Sn<sub>2</sub>GeSe<sub>6</sub> (space group P-31m, no. 162) by PBE+D3(BJ) -> lowest ω<sub>opt</sub>(Γ) (< 0 if imaginary) 48.94 cm^-1
Mo3WSi8 (space group Immm), (010) surface, 3.9 Å film by rSCAN -> D(E) averaged from about 0.2 eV below to about 0.2 eV above E<sub>F</sub> 1.072 states/eV per atom
Al4As3P (space group P-43m) by rSCAN (remark: doubtful: it includes the strain energy of another functional's geometry) -> excess enthalpy over a mechanical mixture of F-43m AlP and F-43m AlAs 5.268 meV atom⁻¹
TiNbSi<sub>4</sub> (space group F222, no. 22), (110) surface, 8.4 Å thick by PBE -> average nearest-neighbour interatomic distance 2.515 Å, slab thickness between the outermost nuclei 7.742 Å, shortest interatomic distance 2.454 Å
InGaS2 (space group R3m), sheet, 4 layers by LDA (remark: doubtful) -> VBM depth below vacuum 6.27 eV
Zn<sub>4</sub>SSe<sub>2</sub>Te (space group P3m1, no. 156), neutral Se self-interstitial (Se<sub>i</sub>), 32-site supercell by r2SCAN -> theoretical widest gap in the density of states around E<sub>F</sub> 1.005 eV, theoretical HOMO-LUMO energy gap ΔE<sub>HL</sub> 1.005 eV
LaZnSbO, thin (100)-oriented layer, thickness ≈ 8 Å, indices referred to the ordered cell by HSE06 -> theoretical lowest direct band-gap energy E<sub>dir</sub> 1.226 eV
Zn5S4Te (space group I-4m2), (100) surface, 7.8 Å film by r2SCAN+D3(BJ) (remark: doubtful: the cells may differ in a second way, such as a distortion that only some of them made, so their differences needn't come from the stated change) -> theoretical lowest direct band-gap energy E<sub>dir</sub> 1.901 eV